Calculated properties

With DFT-r2SCAN, we obtain for C15 Laves phase CeMg2 (Fd-3m) a colour CIELAB (L*) of 82, a colour CIELAB (a*) of 3, a colour CIELAB (b*) of 7 and a colour CIELAB (C*) of 7. Calculations on AgNb2Se4 (P3m1) with r2SCAN+rVV10 yield a colour CIELAB (L*) of 69, a colour CIELAB (a*) of -4, a colour CIELAB (b*) of -4 and a colour CIELAB (C*) of 6. Calculations on Zr11Sb18 (I-42d) with DFT-r2SCAN yield a colour CIELAB (L*) of 75, a colour CIELAB (a*) of -1, a colour CIELAB (b*) of -1 and a colour CIELAB (C*) of 1. Calculations on Co3Ir (I4/mmm) with DFT-r2SCAN yield a colour CIELAB (L*) of 83, a colour CIELAB (a*) of -1, a colour CIELAB (b*) of 2 and a colour CIELAB (C*) of 3. Calculations on CuSe4Sn2Sr (Cmcm) with r2SCAN+rVV10 yield a colour CIELAB (L*) of 67, a colour CIELAB (a*) of -3, a colour CIELAB (b*) of -8 and a colour CIELAB (C*) of 9. Calculations on Ni5PdZn6 (Cmmm) with DFT-r2SCAN yield a colour CIELAB (L*) of 80, a colour CIELAB (a*) of -1, a colour CIELAB (b*) of 12 and a colour CIELAB (C*) of 12. With DFT-r2SCAN, we obtain for GaLaSr (Pnma) a colour CIELAB (L*) of 80, a colour CIELAB (a*) of -1, a colour CIELAB (b*) of 0.00 and a colour CIELAB (C*) of 1. With DFT-r2SCAN, we obtain for Mg2TiZn6 (P6/mmm) a colour CIELAB (L*) of 84, a colour CIELAB (a*) of 0.00, a colour CIELAB (b*) of -1 and a colour CIELAB (C*) of 1. With DFT-r2SCAN, we obtain for NiPt2Te4 (C2/m) a colour CIELAB (L*) of 81, a colour CIELAB (a*) of 2, a colour CIELAB (b*) of 9 and a colour CIELAB (C*) of 9. With r2SCAN+rVV10, we obtain for Bi2Ga2In (P4/mbm) a colour CIELAB (L*) of 93, a colour CIELAB (a*) of 0.00, a colour CIELAB (b*) of -1 and a colour CIELAB (C*) of 1. Calculations on ZrCuSiAs (P4/nmm) with DFT-r2SCAN yield a colour CIELAB (L*) of 75, a colour CIELAB (a*) of -3, a colour CIELAB (b*) of 4 and a colour CIELAB (C*) of 5. With DFT-r2SCAN, we obtain for Ni6TaZn (P4/mmm) a colour CIELAB (L*) of 85, a colour CIELAB (a*) of 2, a colour CIELAB (b*) of 5 and a colour CIELAB (C*) of 6. Calculations on EuGePt (P2_13) with DFT-r2SCAN yield a colour CIELAB (L*) of 75, a colour CIELAB (a*) of 2, a colour CIELAB (b*) of 0.00 and a colour CIELAB (C*) of 2. With DFT-r2SCAN, we obtain for ZrCo3Si2 (P6/mmm) a colour CIELAB (L*) of 77, a colour CIELAB (a*) of -2, a colour CIELAB (b*) of 2 and a colour CIELAB (C*) of 3. With DFT-r2SCAN, we obtain for α-Ga a colour CIELAB (L*) of 85, a colour CIELAB (a*) of 0.00, a colour CIELAB (b*) of -9 and a colour CIELAB (C*) of 9. Calculations on Ni2Sc5 (Ibam) with DFT-r2SCAN yield a colour CIELAB (L*) of 75, a colour CIELAB (a*) of 2, a colour CIELAB (b*) of 0.00 and a colour CIELAB (C*) of 2. Calculations on BaCu2Sb4 (Fddd) with r2SCAN+rVV10 yield a colour CIELAB (L*) of 74, a colour CIELAB (a*) of -2, a colour CIELAB (b*) of 1 and a colour CIELAB (C*) of 2. With DFT-r2SCAN, we obtain for B2Ir2Mg (I4/mmm) a colour CIELAB (L*) of 77, a colour CIELAB (a*) of -2, a colour CIELAB (b*) of -3 and a colour CIELAB (C*) of 3. Calculations on Ir6ScSi4 (P-6m2) with DFT-r2SCAN yield a colour CIELAB (L*) of 76, a colour CIELAB (a*) of 1, a colour CIELAB (b*) of 5 and a colour CIELAB (C*) of 5. Calculations on Ni4P4Ti3 (Pm) with DFT-r2SCAN yield a colour CIELAB (L*) of 76, a colour CIELAB (a*) of 1, a colour CIELAB (b*) of 1 and a colour CIELAB (C*) of 1. Calculations on MgN4TaZr2 (P2/m) with DFT-r2SCAN yield a colour CIELAB (L*) of 87, a colour CIELAB (a*) of -10, a colour CIELAB (b*) of 45 and a colour CIELAB (C*) of 46. With DFT-r2SCAN, we obtain for CuPt2ScSr (I-4m2) a colour CIELAB (L*) of 72, a colour CIELAB (a*) of 1, a colour CIELAB (b*) of 4 and a colour CIELAB (C*) of 4. With r2SCAN+rVV10, we obtain for Ac2C2I (C2/c) a colour CIELAB (L*) of 71, a colour CIELAB (a*) of -3, a colour CIELAB (b*) of 6 and a colour CIELAB (C*) of 6. Calculations on In2MgZr (I4/mmm) with DFT-r2SCAN yield a colour CIELAB (L*) of 77, a colour CIELAB (a*) of 1, a colour CIELAB (b*) of 2 and a colour CIELAB (C*) of 2.